{"formula": "Sc₁₆GaGe₇Se₃₂", "sg": "P4̄3m, #215", "case": "(100) face", "xc": "r²SCAN", "surface energy [J/m²]": 0.38}
{"formula": "SrCa₇Ta₁₂O₃₈", "sg": "R3, #146", "case": "(32̄1̄2) face", "xc": "r²SCAN", "surface energy [J/m²]": 1.04}